Calculated properties

compound & system & theory & remark & ΔE_seg (bulk Rh substitutional reference, negative = exothermic segregation) [eV] \\
\hline
Zn at the Σ5 (310)[001] symmetric tilt grain boundary in fcc Rh & substituting for Rh 2.9 Å from the boundary plane, one solute atom per 0.91 nm² & r2SCAN & this method missed its lab check & -0.05 \\